r2SCAN+rVV10 gives H2 adsorbed on amorphous HfO2 with 6.7 OH/nm² after Ru(chd)(CO)3 → Ru(chd)(CO)2* + CO (cell footprint 1.19 nm²) (remark: one patch of a glass that a learned potential made) an adsorption-induced change in cell dipole moment, positive with the positive end outward of -0.02 e Å, a ZPVE contribution to the adsorption energy of 0.06 eV and a ΔS_ads (harmonic, 250 °C, 1 bar) of -78 J/(mol K).